C2H5/D0_23-ZrAl3(110) (Al-terminated)
functional: rev-vdW-DF2
adsorbate net charge from Bader charge analysis: -0.71 e
adsorption-induced work function change at a coverage of one adsorbate per 1.47 nm²: 0.05 eV
largest harmonic frequency of the adsorbed species: 2973 cm^-1

MoBr4 adsorbed on Si-terminated Mo3Si(110) precovered with 14.8 H per nm², 1.35 nm² cell
functional: r²SCAN+rVV10//rev-vdW-DF2
remark: the same calculation in rev-vdW-DF2 missed its lab check on clean surfaces; the layer rearranges into a higher form than its reference, and a lower one may exist; an adsorbed state may be short-lived; it may split as it lands
shift in adsorption energy vs. the clean surface (positive if weaker): 0.17 eV

Si dangling bond (backed by three O) with added S near the interface of SiO2 on Si0.75Ge0.25(110) strained to Si, 4.3 Å into the amorphous SiO2 from interface 2
functional: r2SCAN meta-GGA
remark: one site in one model; a lower structure may be missing; the same calculation in HSE06 missed its lab check
0/-1 CTL relative to the Si0.75Ge0.25 VBM: 0.05 eV

OH-terminated α-cristobalite SiO2(101) bearing 4.9 single Si–OH groups per square nanometer, O atom (in F4HO2W; bonded to H and O; donating an H bond to O) of the adsorbed product of the step O-WF5* + H2O2 → O-WF4(OOH)* + HF (earlier: WF6 binds at O-H and loses F as HF), coverage 0.61 per nm²
functional: r²SCAN ΔSCF on r²SCAN+rVV10 geometries
remark: not checked against measurements; the product may have lower forms
ΔE_IS(O 1s) relative to O bonded to H and O in gaseous H2O2: 0.90 eV

cobalt monosilicide (P213, No. 198), migration of the I interstitial, at rest I takes a site of Si and pushes that atom out, at the highest saddle for diffusion in three dimensions, I next to 4 Co and 2 Si, host Co/Si displaced off the lattice sites
functional: r2SCAN meta-GGA
remark: rough, from a coarse k-mesh
relaxation volume ΔV_rel: 38.2 Å3

non-crystalline Ga-Zn oxide of metal composition Ga:Zn = 1:5, metal atom (of those within 4 Å) whose 1s level changes most at an O vacancy (charge +2)
functional: LAK ΔSCF on r²SCAN geometries
remark: not checked against measurements; a learned potential made the glass; without the cell's charged background, about 0.2 eV higher per unit of positive charge; some sites include a lasting rearrangement of the glass
mean Ga 2p core-level binding-energy shift over 4 Ga sites (relative to the Ga mean in the defect-free film): 0.91 eV
lowest shift in Ga 2p core-electron binding energy (ΔCEBE) among 4 gallium sites, measured from the gallium mean in the defect-free film: 0.61 eV
Ga 2p core-level binding energy shift relative to the Ga average in the defect-free film (maximum over 4 sites where the atom is Ga): 1.19 eV
mean Zn 2p core-level binding-energy shift over 25 Zn sites (relative to the Zn mean in the defect-free film): 0.91 eV
lowest shift in Zn 2p core-electron binding energy (ΔCEBE) among 25 zinc sites, measured from the zinc mean in the defect-free film: -0.13 eV
Zn 2p core-level binding energy shift relative to the Zn average in the defect-free film (maximum over 25 sites where the atom is Zn): 1.87 eV

Ru(0001), with a quarter layer of O in hcp hollows (2×2), band of the Ru-C stretch of CH bonded to two C and Ru (mixed with the antisymmetric Ru-C stretch of C bonded to two C and three Ru; one mode per cell) at the reacting site after the step RuCp2 → C10H9Ru* + H* (RuCp2 dissociates at a C-H bond of a ring), 1.0 nm² cell
functional: DFT (PBEsol)
remark: such values missed their lab check in r2SCAN+rVV10; the product may have lower forms
harmonic wavenumber: 464 cm^-1

a-In–Ga–Zn–O with cation ratio In:Ga:Zn = 2:3:1, Ga atom (bonded to 5 O; 3.65 Å from the defect) at an O vacancy holding two H (charge 0; as two H on metals; the missing O was bonded to 1 In, 2 Ga and 1 Zn; nearest metals Ga at 2.0 Å, Ga at 2.2 Å, In at 2.3 Å, Zn at 2.8 Å and Ga at 3.4 Å)
functional: LAK on r²SCAN geometries
remark: such values missed their lab check; a learned potential made the glass
gallium-71 quadrupolar coupling C_Q: 9.9 MHz

Si vacancy near the interface of HfO2/SiO2 on Si0.75Ge0.25(001) pseudomorphically strained to Si, 3.1 Å into the Si0.75Ge0.25 from interface 1, the upper (001) face of Si0.75Ge0.25 against SiO2
functional: r2SCAN meta-GGA
remark: one site in one model; the defect moves or rebonds away from this site; the same calculation in HSE06 missed its lab check
0/-2 CTL relative to the Si0.75Ge0.25 VBM: 0.15 eV

amorphous Ge2As3Se5 with one added Mo atom, charge +1, Fermi level at mid-gap, mean over cells' lowest sites
functional: r²SCAN+rVV10 on r²SCAN geometries
remark: not checked against measurements; a learned potential made the glass; the guest binds to a flaw of the glass in some cells
insertion energy relative to bulk Mo: 0.68 eV
solution energy relative to a free Mo atom: -5.31 eV

amorphous In-Zn oxide (In:Zn = 5:1), O atom (neighbours In at 2.12 Å (which has 5 O), In at 2.17 Å (5 O), In at 2.22 Å (6 O)), defect-free, quenched sample 6, 1 eV broadening, energy scale calibrated to ZnO's measured peak
functional: LAK with a full core hole on r²SCAN geometries
remark: such values missed their lab check; a learned potential made the glass
O K-edge absorption threshold (taken at a cross-section of 0.25 Mb): 531.32 eV
centroid energy of the O K-edge absorption spectrum between 528 and 548 eV: 537.84 eV
O K-edge NEXAFS peak position (1st of 2): 533.1 eV
absorption peak position E_peak at the O K edge (peak 2 of 2): 539.2 eV

YF3(010) with a single YF3 unit added, reaction Y* + 3 F* + 2 SiCl4(g) → YFCl2(g) + 2 SiFCl3(g) at the added Y atom (originally bonded to 6 F), 1.66 nm² cell
functional: ωB97M-V//r²SCAN+rVV10
remark: r2SCAN+rVV10 missed its lab check on which materials etch
overall reaction energy, normalised to the number of atoms removed: 2.41 eV

alpha-aluminium oxide, pair made of C on the Al site and Y on the Al site, charge -1, C1 symmetry, local vibrational mode: the highest of 2 found about its light atoms
functional: RPBE at r²SCAN's lattice
remark: its lab check passed, but had no case like this; the structure may be metastable in r2SCAN
harmonic wavenumber: 987 cm^-1

wurtzite aluminum nitride (P63mc, No. 186), Y on the Al site, charge +1, spin 1/2, about Cs symmetry, nucleus: N with 3 Al at 1.85 to 1.88 Å and 1 Y at 2.14 Å, 3.68 Å from the atom with the most spin, mean of 2 alike
functional: PBEsol on HSE06 geometries
isotropic ¹⁴N hfcc: 0.76 MHz
¹⁴N dipolar HFCC A_dip (A∥ = A_iso + 2A_dip): 2.37 MHz
C_Q(¹⁴N): -0.82 MHz
N↑ − N↓ in the atom's Voronoi cell: 0.051 electrons

disilicon dinitride oxide (Cmc21, No. 36), migration of the Pd interstitial, path: the lowest for long-range travel along one line, charge +1
functional: HSE06 hybrid DFT
remark: not checked against measurements
migration barrier: 0.29 eV

AlI adsorbed on Al/Ir-terminated IrAl(110) precovered with 7.8 Cl per nm², 1.02 nm² cell
functional: rev-vdW-DF2
remark: the layer rearranges into a higher form than its reference, and a lower one may exist
shortest Al–Ir bond length between adsorbate and surface: 2.47 Å
d_Al–I of the adsorbed species: 2.53 Å

reactant complex of the gas-phase ligand exchange Co(tmeda)Cl2 + Al(C2H5)3 → Co(tmeda)(C2H5)Cl + Al(C2H5)2Cl, quartet; tmeda: tetramethylethylenediamine
functional: ωB97X-D3(BJ)
length of the Co–Cl bond that is cleaved in the reaction: 2.28 Å
MBO of the Co–Cl bond that breaks in the reaction: 0.66
length of the Al–C bond that is cleaved in the reaction: 1.99 Å
MBO of the Al–C bond that breaks in the reaction: 0.94
separation of the cobalt and carbon atoms between which the reaction forms a bond: 3.36 Å
Mayer bond order for the cobalt–carbon bond established in the course of the reaction: 0.05

clean W(110) surface, C atom (bonded to H and 2 C, and to W of the surface; C-C 1.44 to 1.45 Å, C-surface W 2.52 Å; one of 2 alike) of intact adsorbed benzaldehyde, coverage 0.88 per nm²
functional: PBEsol ΔSCF on r²SCAN+rVV10 geometries
remark: not checked against measurements
core-level C 1s binding-energy shift (relative to C bonded to H and 2 C in gaseous benzaldehyde, a mean over 2 such atoms, after adding the adsorbate-free surface's work function): -1.07 eV

In vacancy with added H near the amorphous HfO2/amorphous In2O3 interface, 0.8 Å into the amorphous In2O3 from interface 1
functional: HSE06 hybrid DFT
remark: one site in one model
total spin moment in charge state -1: 1 Bohr magnetons
minimum bond length at the H atom (H–O bond), charge state -1: 0.969 Å
Q(H) from IAO analysis, charge state -1: 0.40 e
largest atomic Hirshfeld spin population, on O, charge state -1: 0.72 Bohr magnetons

a-In–Ga–Zn–O with cation ratio In:Ga:Zn = 1:3:6, O atom (neighbours Ga at 1.86 Å (which has 4 O), Ga at 1.89 Å (4 O), In at 2.17 Å (7 O); 3.36 Å from the defect) at an O vacancy (charge +2; the missing O was bonded to 1 Ga and 2 Zn; nearest metals Zn at 2.3 Å, Zn at 2.4 Å, Zn at 2.9 Å, Ga at 3.0 Å and Ga at 3.1 Å)
functional: HSE06 on r²SCAN geometries
remark: such values missed their lab check; a learned potential made the glass; includes a lasting rearrangement of the glass
¹⁷O C_Q: 4.74 MHz
EFG tensor asymmetry: 0.56

splitting of surface-bound H2O2 into surface-bound OOH and H on the iridium (111) surface already carrying 1.9 cyclopentadienyl ligands per square nanometer, 1.61 nm² cell
functional: r²SCAN+rVV10//rev-vdW-DF2
remark: the same calculation in rev-vdW-DF2 missed its lab check on clean surfaces' barriers; an adsorbed state may be short-lived; the layer has a lower arrangement that the search missed
reverse activation barrier from the separately adsorbed products: 0.84 eV

Mo5Si3 (I4/mcm), W5Si3-type structure, in shear on (110) along [001], other stresses relaxed
functional: r2SCAN meta-GGA
shear force per unit deformed area at 21% shear strain: 17.4 GPa
shear force per unit deformed area at 24.5% shear strain: 17.5 GPa
shear force per unit deformed area at 26.3% shear strain: 17.6 GPa
shear force per unit deformed area at 28% shear strain: 17.6 GPa
shear force per unit deformed area at 28.9% shear strain: 17.3 GPa

initially bare α-MoO3(010), after replacing 5.4 O per nm² by S, reaction O(surface) + H2S(g) → S(surface) + H2O(g), 1.29 nm² cell
functional: rev-vdW-DF2//r²SCAN+rVV10
remark: not checked against measurements; the slab may be too thin
mean reaction energy between zero coverage and this coverage: -0.15 eV
average ΔE of reaction over the coverage range from 3.1 per nm² to the present coverage: -0.14 eV

surface reaction SiF3CH3_ads → SiF2CH3_ads + F_ads on single-crystal Pt(111)
functional: r²SCAN+rVV10//rev-vdW-DF2
remark: the same calculation in rev-vdW-DF2 missed its lab check
activation energy from the adsorbed reactant: 1.13 eV
transition-state energy referenced to the vapor-phase reactant: 0.69 eV

cubic scandium(III) oxide (Ia-3, No. 206), migration of the C interstitial, path: the lowest for long-range travel, charge -2
functional: DFT (PBEsol)
remark: a rival form or path lies close; not checked against measurements
lowest principal component of the activation elastic dipole tensor, transition state minus the orientation average of the ground state (positive if the crystal expands): -12.7 eV
second-largest eigenvalue of the migration dipole tensor P_sad − ⟨P_gs⟩, ground state averaged over its orientations, positive sign for dilation: -2.3 eV
largest eigenvalue of ΔP_ij = P_ij(saddle) − ⟨P_ij(ground state)⟩ averaged over orientations (positive for lattice expansion): 8.0 eV

monoclinic zirconium oxide, Co on the Zr site, charge +2, spin 5/2, about C1 symmetry, nucleus: Co with 6 O at 1.73 to 2.18 Å, part of the defect and with the most spin
functional: r²SCAN on HSE06 geometries
remark: a lower, rearranged state exists; the ground state is unsure
N↑ − N↓ in the atom's Voronoi cell: 2.344 electrons

SiH3-H + H3O⁺(aq) (acid hydrolysis, Si–H cleavage), 3 further explicit waters, etchant at 1 mol/L, direct path with no adduct
functional: ωB97M-V/SMD//B3LYP-D4
remark: this method missed its lab check; probably too high, as the hydronium must stay beside the bond
gas-phase electronic energy term in the Gibbs free energy barrier ΔG‡ at 25 °C: 67.7 kJ mol⁻¹
solvation part of ΔG_act (continuum model, T = 25 °C): 8.2 kJ mol⁻¹
zero-point energy contribution to the Gibbs free energy of activation at 25 °C: 8.2 kJ mol⁻¹
ΔH‡_thermal (25 °C, excl. ZPE): -5.7 kJ mol⁻¹
ΔG‡ − ΔH‡ at 25 °C (entropic term, −TΔS‡): 52.4 kJ mol⁻¹

the reactant complex of the gas-phase addition MoO2(acac)2 + BCl3 → MoO(BCl2O)(acac)2Cl, singlet; acac: acetylacetonate
functional: ωB97X-D3(BJ) (ωB97X-V for some structures)
entropy change from the isolated reactants at 298 K and 1 bar: -187.6 J/(mol K)

near-interface H interstitial in HfO2/Ge(001), 7.0 Å into the Ge from interface 1, the upper (001) face of Ge against HfO2, bonded to 2 Ge at charge +1, bonded to 1 Ge at charge -1
functional: TASK
remark: one site in one model; a metastable level in HSE06; the same calculation in HSE06 missed its lab check
+1/0 trap level above the germanium valence band edge: 0.46 eV
0/-1 trap level above the germanium valence band edge: 0.24 eV

initially unpassivated, dimerized silicon (100) in the buckled p(2×2) structure, after adsorbing 5.1 iodine atoms per nm², removal of one surface atom as SiI(g), 1.18 nm² cell
functional: r²SCAN+rVV10
remark: not checked against measurements; an upper bound
energy of removal at the most favourable site found, using surface ligands where any are needed: 5.68 eV

Te-substituted GaAlAs2 (P-4m2, 6.25% of the As sublattice, dopant concentration 1.4×10²¹ cm⁻³), ordered alloy, periodic array of neutral dopants, at the undoped r2SCAN lattice, no spin-orbit coupling
functional: TASK on r²SCAN geometries
remark: not checked against measurements; the sampled k-points may miss some valleys
Fermi energy measured from the bottom of the conduction band in the dopant-free host with as many added electrons and a uniform neutralizing background: 0.587 eV

SiH3CH3(ads) → SiH2CH3(ads) + H(ads) over EtCp-precovered (1.9 per nm²) Ni/Si-terminated NiSi(111), 1.54 nm² cell
functional: RPBE//rev-vdW-DF2
remark: no saddle was found on the path; it binds differently on the clean surface; the clean surface's cell may differ in width; the top lies below the separated reactants or products
highest energy along the proposed pathway minus the clean-surface value, both relative to the gas phase: -0.07 eV